DFT results

We ran r2SCAN+rVV10, with faces that a learned potential relaxed and DFT didn't on β-vanadium pentoxide and found that its formation energy of a 5 nm particle, from slabs that a learned potential relaxed and DFT didn't is -2.448 eV per atom.